[optB86b-vdW on r2SCAN geometries] NbSi₂ (space group P6₂22), vacancy-mediated migration of beryllium, substituting for Si, as a complex with a vacant Si site (remark: not checked against measurements): solute-vacancy binding energy (positive if they attract) = -0.08 eV
[r²SCAN] RuTi (space group Pm-3m), Si migration by the vacancy mechanism, on Ti's site, paired with a vacancy of Ti (remark: not checked against measurements): solute-vacancy binding energy (positive if they attract) = -0.02 eV
[RPBE on r2SCAN geometries] Ru₂Al₃ (space group I4/mmm), vacancy-mediated migration of germanium, from substitutional Ge on the Ru sublattice plus an Ru vacancy, the most stable pair having Ge on an Al site (remark: not checked against measurements; the host rearranges differently round the pair and the lone vacancy): solute-vacancy binding energy (positive if they attract) = 0.65 eV
[r²SCAN] Mo₃Al (space group Pm-3n), vacancy-mediated migration of zirconium, substituting for Mo, as a complex with a vacant Mo site (remark: not checked against measurements): solute-vacancy binding energy (positive if they attract) = 0.72 eV
[optB86b-vdW on r2SCAN geometries] Ni₂Al₃ (space group P-3m1), vacancy-mediated migration of tin, substituting for Al, as a complex with a vacant Al site (remark: not checked against measurements; the host rearranges differently round the pair and the lone vacancy; in the lowest pair an atom of Ni has filled the Al vacancy and left its own site empty): solute-vacancy binding energy (positive if they attract) = 0.64 eV
[PBEsol on r2SCAN geometries] RuAl (space group Pm-3m), vacancy-mediated migration of zirconium, substituting for Al, as a complex with a vacant Al site (remark: not checked against measurements; a structure wasn't relaxed in its final electronic state; the vacancy wasn't relaxed in its final electronic state; in the lowest pair an atom of Ru has filled the Al vacancy and left its own site empty): solute-vacancy binding energy (positive if they attract) = 0.14 eV
[optB86b-vdW on r2SCAN geometries] TiSi2 (space group Cmcm), Zn migration by the vacancy mechanism, on Si's site, paired with a vacancy of Si, axes a < c < b (remark: not checked against measurements): solute-vacancy binding energy (positive if they attract) = -0.12 eV
[optB86b-vdW on r2SCAN geometries] Ti (space group P6₃/mmc), vacancy-mediated migration of ruthenium, substituting for Ti, as a complex with a vacant Ti site (remark: not checked against measurements): solute-vacancy binding energy (positive if they attract) = 0.25 eV
[PBEsol on r2SCAN geometries] Ti₂N (space group P4₂/mnm), vacancy-mediated migration of calcium, substituting for Ti, as a complex with a vacant Ti site (remark: not checked against measurements): solute-vacancy binding energy (positive if they attract) = 0.35 eV
[RPBE on r2SCAN geometries] RuSi (space group Pm-3m), vacancy-mediated migration of chromium, substituting for Si, as a complex with a vacant Si site (remark: not checked against measurements): solute-vacancy binding energy (positive if they attract) = 0.06 eV